First-principles data

formula	symmetry	system	functional	result
tetragonal Ge<sub>3</sub>Hf<sub>4</sub>Mo	No. 140	(112) face	r²SCAN	vacuum work function 3.78 eV
cubic Cu<sub>4</sub>ScTh	No. 216	-	r²SCAN	density 8.99 g cm⁻³; energy above the convex hull of competing phases 99 meV/atom; E<sub>coh</sub> 4.37 eV per atom; density of states at the Fermi level 0.97 per eV per atom
monoclinic AlCuMn<sub>2</sub>O<sub>6</sub>	No. 15	-	r2SCAN+U	formation energy per atom -2.01 eV per atom
BaCa11C24	Pm	-	r2SCANh	formation energy per atom -0.13 eV per atom